* Fm-3m Al(100) on I4/mcm TlInSe2(110): r²SCAN+rVV10 shortest interatomic distance across the interface 2.96 angstrom, potential step due to the interface dipole 0.424 eV
* tetragonal YB₄ (001) on a tetragonal Sr₄As₂O (001) substrate: r²SCAN+rVV10 shortest interatomic distance across the interface 2.04 angstrom, potential step due to the interface dipole 1.10 eV
* hexagonal WC (101̄0) on a cubic GaAs (100) substrate: r²SCAN+rVV10 shortest interatomic distance across the interface 2.04 angstrom, potential step due to the interface dipole -0.151 eV
* Im-3m Nb(110) on Fd-3m CoAl2O4(110): r²SCAN+rVV10 shortest interatomic distance across the interface 2.15 angstrom, potential step due to the interface dipole 0.348 eV
* body-centered cubic Li (100) on an orthorhombic Pd₃Te₂ (010) substrate: r²SCAN+rVV10 shortest interatomic distance across the interface 2.38 angstrom
* face-centered cubic Pd (111) on an orthorhombic Sr₂SnS₄ (010) substrate: r²SCAN+rVV10 shortest interatomic distance across the interface 2.23 angstrom, potential step due to the interface dipole 2.21 eV
* cubic ThN (100) on an orthorhombic Sb₂Se₃ (100) substrate: r²SCAN+rVV10 shortest interatomic distance across the interface 2.78 angstrom, potential step due to the interface dipole -1.87 eV